Simulation summary

Formula	Space group	Case	Method	Remark	Result
ZnCdMgS3	P6_3mc	-	SCAN+rVV10	-	hole effective mass m_h* harmonically averaged over directions 0.663 mₑ
Al2SrCa2As4	C2/m	+4.5% shear strain between [001] and [010]	HSE	doubtful: the run may have ended in a false, metastable or unconverged electronic or spin state	calculated bandgap 0.53 eV
Ga6Np	P4/mmm	-	PBEsol+SOC	-	net magnetic moment μ 0.00 μ_B/atom
CuAgNa2Te2	P-6m2	-	GGA-PBEsol	-	compression modulus 33 GPa
SrIrGe3	I4mm	+0.75% uniaxial strain along [110]	r²SCAN	-	unit-cell parameter a 4.493 Å; lattice constant c 10.08 Å; calculated density 8.122 g/cm³; mean NN distance 2.608 Å; smallest first-neighbour distance of strontium 3.284 Å; longest Sr–X distance (X = first-shell neighbor) 3.533 Å
ZrCaSiGeO7	P1	-2.4% biaxial strain in the (001) plane	r²SCAN	-	V/N 12.6 Å³/atom
YInSe3	R3m	-	r2SCAN+rVV10	-	conduction-band effective mass 0.19 mₑ
Si4H8N2S2	C2/c	-	rVV10	-	conduction-band effective mass 1.08 mₑ
AgAuZr	I4mm	-	r²SCAN	-	enthalpy of formation -0.36 eV/atom
MnCo3Pt2Ni2	P-4m2	at 12 GPa	r²SCAN	-	unit-cell parameter a 3.615 Å; lattice constant c 7.192 Å; calculated density 13.06 g/cm³; mean NN distance 2.516 Å; smallest first-neighbour distance of cobalt 2.493 Å; longest Co–X distance (X = first-shell neighbor) 2.607 Å
GeBr4	I-42m	at 3 GPa	RS-DDH	-	calculated minimum direct band gap 4.859 eV
GaAuZn2Se4	Amm2	-	vdW-DF-C09	-	V/N 24.6 Å³/atom